* Co3Mo (111) [Pm-3m, no. 221], 6.1 Å thin film: DFT-PBE average DOS within approximately ±0.2 eV of the Fermi level 1.270 states/eV per atom, spin polarization around the Fermi energy -29.80 %, max. atomic spin moment ms 0.621 μ_B
* AlInO3 (100) [C2/m, no. 12], 18.9 Å thin film: PBE0@PBE VBM depth below vacuum 8.20 eV